CHOH adsorbed on Al/Cu-terminated η2-CuAl(001) (axes b < c < a); rev-vdW-DF2; shortest C–Al bond length between adsorbate and surface 2.04 angstrom; shortest O–Al bond length between adsorbate and surface 2.00 angstrom; intramolecular C–H bond length of the adsorbed species 1.10 angstrom; intramolecular C–O bond length of the adsorbed species 1.55 angstrom; intramolecular O–H bond length of the adsorbed species 0.98 angstrom